DFT results

Crystal, Case, Theory, Remark, Electric quadrupole coupling constant C_Q of the O-17 nucleus [MHz]
am-InGaZnO4, "O atom (bonded to 1 In, 1 Ga and 1 Zn; 3.99 Å from the defect) at interstitial H (charge +1; as a hydroxyl; nearest metals Zn at 2.3 Å, Zn at 2.5 Å, In at 2.5 Å, In at 2.6 Å and In at 2.8 Å)", LAK on r²SCAN geometries, such values missed their lab check; a learned potential made the glass, 4.22